Simulation summary

Calculations on YMg2SnN in P4/mmm with DFT (r2SCAN) yield a reflectance (450 nm) of 48 %, a reflectance (550 nm) of 45 %, a reflectance (633 nm) of 43 % and a reflectance (650 nm) of 43 %.

With DFT (r2SCAN), we obtain for Y5AuSe4 in I4/m a reflectance (450 nm) of 28 %, a reflectance (550 nm) of 40 %, a reflectance (633 nm) of 44 % and a reflectance (650 nm) of 46 %.

Calculations on Y2CuAu in Amm2 with DFT (r2SCAN) yield a reflectance (450 nm) of 43 %, a reflectance (550 nm) of 60 %, a reflectance (633 nm) of 64 % and a reflectance (650 nm) of 65 %.

With DFT (r2SCAN), we obtain for Ca3Ga4Ge4 in Immm a reflectance (450 nm) of 59 %, a reflectance (550 nm) of 62 %, a reflectance (633 nm) of 62 % and a reflectance (650 nm) of 62 %.

With DFT (r2SCAN), we obtain for Ca2CuAu7 in P-4m2 a reflectance (450 nm) of 44 %, a reflectance (550 nm) of 51 %, a reflectance (633 nm) of 56 % and a reflectance (650 nm) of 57 %.

With DFT (r2SCAN), we obtain for Ca2Au3Sb in Fmmm a reflectance (450 nm) of 42 %, a reflectance (550 nm) of 54 %, a reflectance (633 nm) of 52 % and a reflectance (650 nm) of 52 %.

Calculations on Pd7AgP2 in I4/mmm with DFT (r2SCAN) yield a reflectance (450 nm) of 48 %, a reflectance (550 nm) of 50 %, a reflectance (633 nm) of 54 % and a reflectance (650 nm) of 55 %.

Calculations on CaPt2Zn5 in Immm with DFT (r2SCAN) yield a reflectance (450 nm) of 65 %, a reflectance (550 nm) of 73 %, a reflectance (633 nm) of 70 % and a reflectance (650 nm) of 71 %.

Calculations on Sr2AuGe2Si in Fmmm with DFT (r2SCAN) yield a reflectance (450 nm) of 45 %, a reflectance (550 nm) of 44 %, a reflectance (633 nm) of 40 % and a reflectance (650 nm) of 39 %.

Calculations on SrPt2SnSb in P21/m with DFT (r2SCAN) yield a reflectance (450 nm) of 37 %, a reflectance (550 nm) of 56 %, a reflectance (633 nm) of 60 % and a reflectance (650 nm) of 60 %.

Calculations on SrPt4Si12 in Im-3 with DFT (r2SCAN) yield a reflectance (450 nm) of 43 %, a reflectance (550 nm) of 41 %, a reflectance (633 nm) of 50 % and a reflectance (650 nm) of 53 %.

Calculations on TiMo in Pmmn with DFT (r2SCAN) yield a reflectance (450 nm) of 56 %, a reflectance (550 nm) of 59 %, a reflectance (633 nm) of 60 % and a reflectance (650 nm) of 62 %.